clean surface of InGaZnO₄ in the amorphous phase, O atom (bonded to H and C, and to Zn of the surface; donating an H bond to O) of intact adsorbed EtOH, adsorption density 0.86 nm⁻²; PBEsol ΔSCF on r2SCAN+rVV10 geometries (remark: not checked against measurements; one small patch, and a learned potential made the glass); core-level O 1s binding-energy shift (relative to O bonded to H and C in gaseous EtOH) 0.04 eV